{"formula": "monoclinic ScAsRu2O6", "sg": "C2/m, no. 12", "xc": "DFT (r2SCAN)", "mean bond length between the As site and its 6 nearest neighbours [Å]": 2.543}
{"formula": "monoclinic BaLaFeAsO6", "sg": "Cm, no. 8", "xc": "DFT (r2SCAN)", "mean bond length between the As site and its 6 nearest neighbours [Å]": 1.862}